Simulation summary

Task: estimate the PBEsol ΔSCF on r2SCAN geometries result for Si on N's site next to Si on N's site in β-Si3N4 (space group P63/m) (charge 0, on the N site with 3 Si at 1.73 Å, atom: Si with 4 Si at 2.17 to 2.25 Å, part of the defect) (remark: such values missed their lab check; the frozen core may make Si's shifts 10 to 20% too large).
Answer: Si 2p core-level binding energy shift from the defect-free crystal -3.95 eV

Task: estimate the PBE0-D3(BJ)//ωB97X-D3(BJ) result for the gas-phase DEA reaction MoF$_{3}$Cl$_{2}$ + e⁻ → MoF$_{2}$Cl$_{2}$⁻ + F (remark: not checked against measurements).
Answer: thermodynamic threshold (T = 0 K) 1.10 eV

Q: What does RPBE//rev-vdW-DF2 give for NHNH(ads) → 2 NH(ads) on Ir(211) (remark: not checked against measurements)?
A: The reaction energy with each species adsorbed separately is -1.03 eV.

Task: estimate the LAK + Landauer transport result for the (112)/[1$\bar{1}$0] STGB in C11b MoSi$_{2}$ (remark: the same calculation in r2SCAN missed its lab check on pure metals' clean boundaries; sensitive to the cell, as the crystal has few channels).
Answer: area-specific resistance 16.3 fΩ m², average probability of electron reflection 65.5 % and Landauer G/A 0.04015 ×10¹⁵ S/m²